Calculated properties

DFT (r2SCAN) gives ThRu2SiC in Cmcm, no. 63 a total magnetic moment per atom of 0.00 Bohr magnetons per atom. r2SCAN+rVV10 gives Li2Ca3Ge2Te6 in R-3m, no. 166 a total magnetic moment per atom of 0.00 Bohr magnetons per atom. DFT (r2SCAN) predicts that Zr8Rh9Sb9 in I-4m2, no. 119 (remark: the magnetic order is undecided) has a total magnetic moment per atom of 0.00 Bohr magnetons per atom. r2SCAN+D4 gives Hg2CdBrF5 in P3m1 a total magnetic moment per atom of 0.00 Bohr magnetons per atom.